Computed values

Formula, Space group, Case, experiment, Theory, Remark, Highest optical phonon frequency at Γ [cm^-1]
Hf2Pd3Ag, "P4mm, tetragonal", "ε_[001] = +0.5%, uniaxial", -, DFT-PBEsol, without LO-TO splitting, 186
TaMn, "Pm-3m, cubic", -, -, DFT-PBEsol, without LO-TO splitting, 229
SrPdH4, Immm, -, -, DFT (LDA), without LO-TO splitting, 1942
Ag2CdSiSe4, I-42m, +1% uniaxial strain along [001], -, DFT (r2SCAN), without LO-TO splitting, 408
YFI2, P63/mmc, "+3% biaxial strain in the (11-20) plane, other dimensions held", -, r2SCAN+D3(BJ), without LO-TO splitting, 296
SnSi4, R-3m, -, -, DFT (r2SCAN), without LO-TO splitting, 497
Fe2Pd2Al, "R-3m, rhombohedral", lattice fixed to that of Fe2Co2Al, -, DFT-PBEsol, without LO-TO splitting, 418
YAg4Al, "F-43m, cubic", -, -, SevenNet-l3i5 (machine-learned potential), without LO-TO splitting, 235
GaAlN2, Cm, +0.75% uniaxial strain along [100], -, DFT-PBEsol, without LO-TO splitting, 698
Sr2CN2F2, "P-3m1, trigonal", -, -, hybrid DFT (HSE06), without LO-TO splitting, 2152
Ag2ScF5, Immm, -, -, DFT (r2SCAN), without LO-TO splitting, 523
TiTaNbIr, F-43m, -, -, PET-MAD-S 1.6 (machine-learned potential), without LO-TO splitting, 235
cubic Fe3O4, -, "ε_[001] = +1.5%, uniaxial", "unstrained Fe3O4 (inverse spinel, Fd-3m): highest zone-centre phonon 668 cm⁻¹ (A1g Raman mode, Raman spectroscopy)", DFT (r2SCAN), without LO-TO splitting, 614
Rb2BiOF5, "I4mm, tetragonal", -, -, hybrid DFT (HSE06), without LO-TO splitting, 700
Ti2RuMoC4, "P2/m, monoclinic", -, -, PET-MAD-S 1.6 (machine-learned potential), without LO-TO splitting, 701
LaLiSTe, "R-3m, rhombohedral", +0.75% biaxial strain parallel to (10-10), -, SevenNet-0 (machine-learned potential), without LO-TO splitting, 271